Simulation summary

Compound & Space group & Functional & Result & measured \\
\hline
Ba2CuTa3O10 & P4/mmm & r2SCAN+rVV10 & shear modulus 28 GPa; Young's modulus 78 GPa & - \\
Br10Fe2Hf & C2/m, No. 12 & r2SCAN+rVV10 & density 4.87 g/cm³; energy above competing phases 25 meV/atom; cohesive energy 3.41 eV/atom & - \\
CaGeLi2 & Pnnm, No. 58 & hybrid DFT (HSE06) & formation energy -0.44 eV/atom & - \\
base-centered orthorhombic (BCO) nickel titanium & - & DFT-PBE & density 6.39 g/cm³; energy above competing phases -21 meV/atom; cohesive energy 5.43 eV/atom; states at Fermi level 0.52 per eV per atom & TiNi (austenite, Pm-3m): density 6.45 g/cm³ \\